DFT results

According to r2SCAN-D4/SMD//B3LYP-D4, the aqueous cleavage of the Si-N bond of Si(OH)3-NH2 (a cluster model of silicon nitride) by F⁻ (1 further explicit water, etchant at 1 mol/L, associative path) (remark: this method missed its lab check; the change with temperature is unreliable; with so few waters the separated reactants lie too high, so the etchant seems too reactive; ωB97M-V's Si-N barriers are far below those from measured etch rates) has a log10 of the Eyring rate constant per bond (s⁻¹) at 80 °C and 1 M etchant of 9.4. At the rev-vdW-DF2//r2SCAN+rVV10 level, the reaction GeCl4(g) + H* → GeCl3* + HCl(g) (exchange with a surface group; the two bonds swap partners) at a surface Si atom on H/Si(110) (1.25 nm² cell) (remark: not checked against measurements) shows a pre-reaction adsorption energy (negative = energetically favorable) of -0.34 eV, a reaction energy from separated reactants to separated products of -0.07 eV, an energy of reaction with all products still adsorbed, relative to the isolated reactants of -0.33 eV and a desorption energy of the gaseous byproduct of 0.26 eV. According to r2SCAN with semicore states, a Zn atom (bonded to 4 O at 1.94 to 2.07 Å) in a-In–Ga–Zn–O with cation ratio In:Ga:Zn = 5:1:6 (defect-free, quenched sample 4) (remark: such values missed their lab check; a learned potential made the glass) has a QCC C_Q for Zn-67 of -25.5 MHz. At the r2SCAN-D4//rev-vdW-DF2 level, solid Co(tBu-dad)2 (molecular crystal, space group P212121, 4 formula units per primitive cell) (remark: the same calculation in rev-vdW-DF2 missed its lab check on differences between like compounds) shows a ΔE_sub (static, no vibrations) of 109.8 kJ mol⁻¹, a sublimation enthalpy at 298 K from the static energy with a −2RT correction of 104.8 kJ mol⁻¹ and a D4 dispersion correction to the static sublimation energy of 80.8 kJ mol⁻¹. According to PBEsol on r2SCAN+rVV10 geometries, the short-circuited Ru(0001)/Pca2_1-ZrO2(001)/Ru(0001) heterostructure (8 cation planes thick, hcp Ru strained to fit the film, abrupt single-domain model, polarization counted from cubic fluorite) (remark: the same calculation in HSE06 missed its lab check; the electrode is strained by up to 5.5%) has an n-type Schottky barrier with polarisation pointing away from the interface of 1.71 eV, an n-type SBH (polarization into the interface) of 1.88 eV, a hole injection barrier at the electrode from which the polarization points away of 2.14 eV and a hole SBH at the interface on the head side of the polarization vector of 1.97 eV. According to PBE0-D3(BJ)//ωB97X-D3(BJ), the gas-phase dissociation Rh(EtCp)(CO)2 → Rh(CO)2 + EtCp (remark: not checked against measurements) has an energy required to break the bond at T = 0 K of 3.68 eV. According to rev-vdW-DF2, a 3-atom Rh cluster on bare β-Si3N4(0001) (unreacted with the surface) (remark: the same calculation in r2SCAN+rVV10 missed its lab check; an atom lies within the surface; the surface is metastable, as it has a lower form) has an energy of the heaped or upright form less the flat-lying form of 1.69 eV. At the ωB97M-V//r2SCAN+rVV10 level, the reaction Hf* + 4 CH3COOH(g) → Hf vacancy holding 4 H + Hf(CH3COO)4(g) at a top Hf atom (originally bonded to 5 O) on bare a-HfO2 (1.19 nm² cell) (remark: r2SCAN+rVV10 missed its lab check on which materials etch; one patch of a glass that a learned potential made) shows a net reaction energy per atom removed of -3.58 eV. According to r2SCAN+rVV10//rev-vdW-DF2, the reaction Ru(dmpd)2(g) + 39 O3(g) → Ru(s) + 14 CO2(g) + 39 O2(g) + 11 H2O(g) (dmpd: 2,4-dimethylpentadienyl) (remark: this method missed its lab check, putting depositions too far uphill) has an electronic energy change of the reaction, ΔE of -150.35 eV, a reaction free energy at 200 °C with each gas at 1 bar of -166.44 eV, a reaction free energy at 300 °C with each gas at 1 bar of -169.93 eV and a reaction free energy at 400 °C with each gas at 1 bar of -173.33 eV. At the ωB97X-D3(BJ) level, gaseous Sn(CH2tBu)Cl3 (name: trichloro(neopentyl)tin) shows a vibrational zero-point energy of 4.208 eV. According to r²SCAN, a Ga atom (bonded to 4 O; 2.77 Å from the defect) at interstitial H (charge +1; as a hydroxyl; nearest metals In at 2.5 Å, In at 2.7 Å, In at 2.7 Å, Ga at 2.7 Å and Ga at 2.8 Å) in amorphous-phase InGaZnO4 (remark: not checked against measurements; a learned potential made the glass; without the cell's charged background, about 0.2 eV higher per unit of positive charge; with the core hole its sign may differ) has an initial-state Ga 1s core-level binding energy shift relative to the Ga average in the defect-free film of -0.12 eV and an initial-state Ga 1s core-level shift (CLS) from the same atom's binding energy in the pristine structure of 0.10 eV. According to ωB97M-V//PBE0-D3(BJ), the gas-phase reaction [BH2Me]2 → 2 BH2Me (remark: not checked against measurements) has a ΔH_298K of dissociation of 130.9 kJ mol⁻¹, a Gibbs free energy of reaction at 298 K and 1 bar of 76 kJ mol⁻¹, a Gibbs free energy of reaction at 500 K and 1 bar of 38 kJ mol⁻¹ and a Gibbs free energy of reaction at 700 K and 1 bar of 0.0 kJ mol⁻¹. According to PBEsol ΔSCF on r2SCAN geometries, the F–Ge complex (F_i–Ge_Ga) in wurtzite GaN in P6_3mc (charge 0, atom: Ge with 4 N at 1.92 to 1.94 Å and 1 F at 1.95 Å, part of the defect) (remark: such values missed their lab check) has a Ge 2p core-level shift with respect to Ge_Ga in the +1 charge state of -0.51 eV. According to scalar-relativistic r2SCAN, the Ne + Sr system (two neutral atoms in free space) (lowest electronic state found, relative to the separate atoms) (remark: not checked against measurements) has an interaction energy at a separation of 3 Å of 0.119 eV, an interaction energy at a separation of 3.25 Å of 0.079 eV and an interaction energy at a separation of 3.5 Å of 0.051 eV. At the ωB97M-V//PBE0-D3(BJ) level, the gas-phase reaction GeMeF3 → GeMeF2 + F shows an enthalpy of bond dissociation at 298 K of 533.9 kJ mol⁻¹, a Gibbs free energy of reaction at 298 K and 1 bar of 488 kJ mol⁻¹, a Gibbs free energy of reaction at 500 K and 1 bar of 457 kJ mol⁻¹ and a Gibbs free energy of reaction at 700 K and 1 bar of 426 kJ mol⁻¹. At the r2SCAN+rVV10//rev-vdW-DF2 level, SiI3N(C(CH3)(NCH3))(CH3) on Co/Si-terminated CoSi(100) (remark: the same calculation in rev-vdW-DF2 missed its lab check on binding energies; a lower, chelated state may have been missed; some starts fell apart, so it may be short-lived; the slab's lower magnetic state isn't used) shows a harmonic Gibbs free energy of adsorption at 10 Pa and 200 °C of -0.55 eV, a harmonic Gibbs free energy of adsorption at 10 Pa and 300 °C of -0.19 eV and a harmonic Gibbs free energy of adsorption at 10 Pa and 400 °C of 0.16 eV.